Calculations on vanadium substituting for C in 4H-silicon carbide (4H polytype, quasi-cubic C site, neutral charge state with 3 unpaired electrons, V relaxed off-site into an interstitial–vacancy-like pair, defect concentration 1 × 10²⁰ cm⁻³) with r2SCAN + T-matrix and Boltzmann transport (remark: this method missed its lab check; leaves out scattering by the defect's spin or reorientation) yield an average inverse relaxation time for phonon-defect scattering at 2 THz (mass term only) of 0.15 ns⁻¹, an average inverse relaxation time for phonon-defect scattering at 3 THz (mass term only) of 0.87 ns⁻¹, an average inverse relaxation time for phonon-defect scattering at 4 THz (mass term only) of 3.5 ns⁻¹, an average inverse relaxation time for phonon-defect scattering at 6 THz (mass term only) of 40 ns⁻¹, an average inverse relaxation time for phonon-defect scattering at 8 THz (mass term only) of 110 ns⁻¹ and an average inverse relaxation time for phonon-defect scattering at 12 THz (mass term only) of 45 ns⁻¹.
Calculations on a surface C atom (bonded to 2 H, and to 2 O of the adsorbate; 0.7 Å below the adsorbate-free surface's top heavy atom) beside reacted O3 (split into CH3O (with CH3 from the slab, with no bond to the surface) and O2 (on C and Si)) on amorphous SiO2 with 4.1 Si-CH3 per nm² (coverage 0.69 per nm²) with r2SCAN on r2SCAN+rVV10 geometries (remark: one small patch, and a learned potential made the glass; other products may be lower) yield a Bader effective charge of carbon in the ground state of 1.02 e and a QTAIM charge of C in the presence of the core hole, including the hole's charge of -0.04 e.
With r2SCAN+rVV10, we obtain for the reaction HfCl4 → HfCl3* + Cl* at a full inhibitor layer of 2,2,6,6-tetramethyl-3,5-heptanedione (enol) (bound by Hthd → C11H19O2* + ½ H2; 1.3 per nm²), less one molecule per cell, on clean (110) facet of W (1.48 nm² periodic slab model) (remark: not checked against measurements) an E$_{TS}$ − E(separated reactants) of -3.04 eV, an activation energy from the adsorbed state of 0.24 eV, a ΔE$_{TS}$, inhibited minus uninhibited surface, each at its best site of -0.02 eV and a ΔE$_{r}$ for forming the adsorbed products from the non-interacting reactants of -3.19 eV.
With r2SCAN, we obtain for an O atom (bonded to 2 In and 1 Ga; 3.65 Å from the defect) at interstitial H (charge -1; as H on metal; nearest metals Ga at 1.7 Å, In at 2.1 Å, In at 2.4 Å, Zn at 2.8 Å and In at 3.0 Å) in amorphous multicomponent oxide with In, Ga and Zn cations in a mole ratio of 1:2:1 (remark: not checked against measurements; a learned potential made the glass; usually not the lowest form at this charge; includes a lasting rearrangement of the glass; without the cell's charged background, about 0.2 eV higher per unit of positive charge; with the core hole its sign may differ) an O 1s binding energy shift in the initial-state approximation, relative to the O mean in the pristine film of -0.49 eV and a defect-induced initial-state shift in the O 1s binding energy of the same atom of 0.09 eV.
With r2SCAN, we obtain for interstitial F in amorphous In-Ga-Zn-O with an In:Ga:Zn atomic ratio of 4:1:1 (site where it relaxes to a fluoride ion in the -1 charge state, F coordinated to two Zn (2.01, 2.15 Å) and one In (2.26 Å), Fermi level at the CBM, referenced to ½F$_{2}$) (remark: a learned potential made the glass; not checked against measurements; one site in one model) an energy required to form the defect in charge state -1 of -3.12 eV.
Calculations on interstitial oxygen just below the silicon-terminated (110) surface of Mo$_{3}$Si (1.5 O atoms/nm², lowest-energy site within 2.15 Å below the surface) with rev-vdW-DF2 yield an O local vibrational mode (LVM) frequency, lowest of three, host frozen of 338 1/cm, a ν$_{mid}$(O) (middle of 3 modes, fixed host) of 372 1/cm and a highest of the three vibrational frequencies of O (host atoms fixed) of 710 1/cm.
With r2SCAN+rVV10, we obtain for a full inhibitor layer of acetone (bound by acetone → C3H5O* + ½ H2) on clean (110) facet of Mo (1.54 nm² supercell, coverage of 4.6 molecules/nm²) a largest opening diameter after removal of the most weakly bound molecule of 2.8 Å, a van der Waals surface coverage of 0.95, a diameter of the largest pinhole in the layer of 1.4 Å and an average elevation of the molecules' outermost atoms above the surface of 4.2 Å.
With ωB97X-D3(BJ), we obtain for gaseous HfCl3(NCO)⁺ (doublet, cation of: trichloro(isocyanato)hafnium) a ZPE of 0.414 eV, a lowest harmonic vibrational frequency of 19 1/cm and a highest harmonic frequency of 1981 1/cm.